Compound; Space group; Theory; Near-Fermi-level density of states (DOS, window half-width ≈ 0.4 eV) [states/eV per atom]
HfSc2N3; P-3m1, No. 164; BLYP; 0.184
SnCd3S4; P4/mmm, No. 123; r²SCAN; 0.097